DFT results

[r2SCAN+rVV10] clean (111) surface of platinum, N atom (in C6H18HfN3; bonded to 2 C and Hf; one of 2 alike) of the adsorbed product of the step Hf(NMe2)4 → Hf(NMe2)3* + NMe2*, coverage 0.94 per nm² (remark: the program warned about the relaxation's electronic state; the product may have lower forms): d(N–C) = 1.45 Å, d(N–Hf) = 2.05 Å, height above the topmost non-hydrogen atom of the adsorbate-free surface = 3.7 Å
[r2SCAN+rVV10] bare W(110), N atom (bonded to 2 C and Hf; one of 2 alike) of intact adsorbed HfCp(NMe2)3, coverage 0.88 per nm² (remark: partly dissociated, with a bond stretched by over 18%): d(N–C) = 1.45 Å, d(N–Hf) = 2.06 Å, height above the topmost non-hydrogen atom of the adsorbate-free surface = 3.8 Å
[r2SCAN+rVV10] α-cristobalite SiO2(101) with 2.4 OSiMe3 and 2.4 OH per nm², N atom (in a molecule with no bond to the surface; bonded to 2 C and Zr; one of 4 alike) of intact adsorbed Zr(NEtMe)4, coverage 0.61 per nm² (remark: one of several forms of this termination): d(N–C) = 1.45 Å, d(N–Zr) = 2.08 Å, height above the topmost non-hydrogen atom of the adsorbate-free surface = 0.7 Å
[DFT-r2SCAN] alpha-Al2O3 in R-3c, C on O's site next to N on O's site, charge +1, C1 symmetry (remark: the ground state's spin is unsure): bond length r(N–C) in the defect centre = 1.383 Å, total spin moment m_spin = 2 μB